DFT results

| formula | space group | case | theory | remark | defect formation enthalpy ΔH_f [eV] |
|---|---|---|---|---|---|
| Mg2LaZn4 | I4/mmm | neutral Mg vacancy, 28-atom cell, from the pure elements | HSE06 hybrid DFT | doubtful: it includes the strain energy of another functional's geometry | 0.62 |
| monoclinic Mg3Sn5O8 | Pm, monoclinic | neutral tin vacancy (site 4 of 5), vs. pure elements, 32 atoms/cell | r2SCAN+D3(BJ) | - | 2.16 |
| cubic LiTcF6 | Fm-3m, cubic | neutral fluorine vacancy, vs. pure elements, 32 atoms/cell | r2SCAN+D3(BJ)-ATM | - | 3.91 |
| Nb3Mo5CN7 | Pm | neutral Nb-on-Mo antisite (site 2 of 5), 32-atom cell, from the pure elements | HSE06 hybrid DFT | doubtful: it includes the strain energy of another functional's geometry | -1.57 |
| Hf2Ti2S5Se3 | Pm | neutral Cu interstitial, 24-atom cell, from the pure elements | rVV10 | - | 0.20 |
| Sr6SeTe5 | C2/m | neutral Te vacancy (site 1 of 3), 36-atom cell, from the pure elements | DFT (PBEsol) | doubtful | 3.98 |
| InGa2Al4N7 | R3m | neutral Al vacancy (site 4 of 4), 42-atom cell, from the pure elements | optB88-vdW | doubtful: it includes the strain energy of another functional's geometry | 9.37 |
| tetragonal FePtPdNi | I-4m2, tetragonal | neutral platinum antisite on the palladium site, vs. pure elements, 32 atoms/cell | r2SCAN+rVV10 | doubtful: it includes the strain energy of another functional's geometry | -0.37 |
| VNbO4 | C2/c | neutral V vacancy, 24-atom cell, from the pure elements | LAK | doubtful: it includes the strain energy of another functional's geometry | 4.64 |
| Sr3Pd4Sn7 | P-1 | neutral Sn vacancy (5-fold site), 28-atom cell, from the pure elements | DFT (PBEsol) | - | 1.65 |
| monoclinic CoPt3Ni2 | C2/m, monoclinic | neutral platinum antisite on the nickel site (site 3 of 3), vs. pure elements, 36 atoms/cell | BEEF-vdW | doubtful: it includes the strain energy of another functional's geometry | 0.52 |
| Si5C3 | P3m1 | neutral Si-on-C antisite (site 2 of 3), 32-atom cell, Si-rich | DFT (PBEsol) | - | 1.64 |
| Mg7Sb | P-6m2 | neutral Mg vacancy (site 1 of 3), 48-atom cell, Mg-rich | HSE06 hybrid DFT | doubtful: it includes the strain energy of another functional's geometry | 0.90 |
| HfZrSn2S8 | I-4m2 | neutral Hf-on-Sn antisite (site 1 of 2), 24-atom cell, from the pure elements | r2SCAN meta-GGA | - | -2.88 |
| AuCu2GaS4 | I-42m | neutral S-on-Au antisite, 32-atom cell, from the pure elements | HSE06 hybrid DFT | doubtful: it includes the strain energy of another functional's geometry | 1.04 |
| tetragonal Fe2CoSnN | P4/mmm, tetragonal | neutral cobalt vacancy, vs. pure elements, 30 atoms/cell | r2SCAN+rVV10 | doubtful: it includes the strain energy of another functional's geometry | -0.33 |
| orthorhombic Sr4Zn3Ge | Pmm2, orthorhombic | neutral zinc vacancy (site 1 of 3), vs. pure elements, 32 atoms/cell | SOGGA11 | doubtful: it includes the strain energy of another functional's geometry | 0.59 |
| Pt4S4Se3Te | Pm | neutral S vacancy (site 3 of 4), 24-atom cell, from the pure elements | vdW-DF2 | doubtful: it includes the strain energy of another functional's geometry | 1.09 |
| monoclinic ordered W0.25Mo0.75Se0.5Te1.5 | Cm, monoclinic | neutral selenium antisite on the tellurium site (site 1 of 6), vs. pure elements, 24 atoms/cell | optB88-vdW | doubtful: it includes the strain energy of another functional's geometry | -0.84 |
| trigonal ordered HfTaS0.5Se3.5 | P3m1, trigonal | neutral selenium vacancy (site 4 of 7), vs. pure elements, 36 atoms/cell | rev-vdW-DF2 | doubtful: it includes the strain energy of another functional's geometry | 3.60 |
| Ta5WMo6 | Immm | neutral Mo vacancy (next to 7 Ta and 1 W), 24-atom cell, from the pure elements | HSE06 hybrid DFT | doubtful: it includes the strain energy of another functional's geometry | 4.04 |
| In7GaSe4S4 | P1 | neutral In vacancy (site 3 of 7), 32-atom cell, from the pure elements | PET-OMat-S+D3(BJ) (machine-learned potential) | - | 2.19 |
| orthorhombic ZrBr2Cl | Amm2, orthorhombic | neutral bromine vacancy (site 2 of 3), vs. pure elements, 32 atoms/cell | r2SCAN+D3(BJ) | - | 4.21 |
| tetragonal CoPtNi2 | I-4m2, tetragonal | neutral nitrogen in an interstitial position, vs. pure elements, 32 atoms/cell | r2SCAN+rVV10 | doubtful: it includes the strain energy of another functional's geometry | 1.08 |
| monoclinic Zr2Ta2WC5 | C2/m, monoclinic | neutral hydrogen in an interstitial position, vs. pure elements, 30 atoms/cell | HSE06 hybrid DFT | doubtful: it includes the strain energy of another functional's geometry | 1.86 |
| CaZnGa3 | I-4m2 | neutral Ga vacancy (5-fold site), 25-atom cell, from the pure elements | MACE-MPA-0 (machine-learned potential) | - | 0.79 |
| orthorhombic CaMg4Rh | Pmma, orthorhombic | neutral magnesium antisite on the rhodium site, vs. pure elements, 24 atoms/cell | HSE06 hybrid DFT | doubtful: it includes the strain energy of another functional's geometry | 2.47 |
| cubic Cs2RbAlCl6 | Fm-3m, cubic | neutral chlorine interstitial, vs. pure elements, 30 atoms/cell | r2SCAN+rVV10 | - | 0.86 |
| rhombohedral YPt2Al | R-3m, rhombohedral | neutral platinum vacancy, vs. pure elements, 32 atoms/cell | r2SCAN meta-GGA | - | 1.62 |
| tetragonal MgHf3Pd4 | P4/mmm, tetragonal | neutral hafnium vacancy (site 3 of 3), vs. pure elements, 32 atoms/cell | r2SCAN+SOC | - | 1.30 |
| trigonal ordered Mg0.5Cd0.25Zn0.25Se | P3m1, trigonal | neutral oxygen in an interstitial position, vs. pure elements, 32 atoms/cell | r2SCAN+rVV10 | - | -0.71 |
| rhombohedral Ti2Ta2Ru3Cu | R3m, rhombohedral | neutral titanium vacancy (next to 3 Cu and 5 Ru), vs. pure elements, 32 atoms/cell | HSE06 hybrid DFT | doubtful: it includes the strain energy of another functional's geometry | 2.21 |